Computed values

hexagonal aluminium antimonide in P63/mmc, hexagonal was studied in PBEsol+D3(BJ) (remark: doubtful: it includes the strain energy of another functional's geometry), where its total energy with respect to the Cm structure equals -151.5 meV per atom.
orthorhombic FeGe2SeTe2 in Immm, orthorhombic was studied in DFT-r2SCAN (remark: not the ground state), where its net spin moment equals 0.66 μB/atom.